DFT results

trigonal HfNbInC in P-3m1, #164
functional: DFT (r2SCAN)
volume: 16.7 Å³ per atom

tetragonal Sc2BC2 in I4/mmm, #139
functional: DFT (r2SCAN)
volume: 11.9 Å³ per atom

tetragonal Zr2Pd2Au in I4/mmm, #139
functional: DFT (r2SCAN)
volume: 18.4 Å³ per atom

rhombohedral Bi6ZrO12 in R-3, #148
functional: DFT (r2SCAN)
volume: 15.3 Å³ per atom

RbCd4P3 in P4/mmm
functional: r2SCAN+rVV10
volume: 24.9 Å³ per atom

triclinic SbTeSe3 in P-1, #2
functional: r2SCAN+rVV10
volume: 31.4 Å³ per atom

FeB-type titanium monosilicide
functional: DFT (r2SCAN)
volume: 14.7 Å³ per atom

monoclinic Y4Ga2O9 in P21/c, #14
functional: DFT (r2SCAN)
volume: 14.0 Å³ per atom

orthorhombic TiSnO4 in Cmmm, #65
functional: r2SCAN+rVV10
volume: 11.2 Å³ per atom

Y3In2Ga3O12 garnet
functional: hybrid DFT (HSE06)
volume: 12.4 Å³ per atom

tetragonal Pd5Au2Sn in I4/mmm, #139
functional: r2SCAN+rVV10
volume: 15.8 Å³ per atom

BaP3 in C2/m
functional: DFT (r2SCAN)
volume: 25.0 Å³ per atom